Calculated properties

SnTe3O8 (Ia-3) by r2SCAN => D_calc 5.86 g/cc, formation energy ΔE_cp relative to the most competing phases -17 meV atom⁻¹, cohesive energy of the solid 4.01 eV atom⁻¹; vs experiment: density 6.04 g/cm³ (cubic, calculated from lattice parameter, X-ray density)
YBi3(AsO4)4 (P-4m2) by r2SCAN => E_form -1.71 eV atom⁻¹
CuScO2, doped with 10^19.6 cm⁻³ Mg, grown at 350 °C with anion share 1 and copper share 1 by HSE06 defect energies in mass-action equilibrium => supersaturation (μ − μ_sat) 0.493 eV
CsCl-type HfOs by PBE => calculated energy gap 0.00 eV
zinc-doped CuInSe2 containing 30 mol% CuGaSe2, with a dopant concentration of 10^17 cm⁻³, grown at 350 °C with anion and copper shares of 1 and 0.8 respectively by VASP (PBEsol) (remark: in holes, at the solubility limit) => doping limit in cm⁻³ (log10) 20.75
InP(110) slab with 2 extra O, 4 extra H and 1 missing P (model 776035) by our DFT code (PBEsol) => total energy change from the initial state -0.03 eV
HfV2 (I4_1/amd) by r2SCAN => D_calc 9.26 g/cc, formation energy ΔE_cp relative to the most competing phases 29 meV atom⁻¹, cohesive energy of the solid 5.21 eV atom⁻¹, D(E_F) 1.23 per eV per atom; vs experiment: HfV2 (Laves C15, Fd-3m): density 9.3 g/cm³
Y2RuPd(111) slab (Fm-3m) by r2SCAN => E_surf 1.45 J/m²
Mg3GaP3 (P21/c) by HSE06 => calculated direct band gap 2.53 eV
HfO2: the (−111) surface of monoclinic HfO2 with 3 F and 3 H added, structure 2c4268 by r2SCAN => total energy change from the initial state -1.83 eV
Ca2PCl (Fd-3m) by r²SCAN+rVV10 => magnetic moment per atom 0.00 μ_B/atom
Ac2O2Te(105) slab (I4/mmm) by r²SCAN+rVV10 => E_surf 0.91 J/m²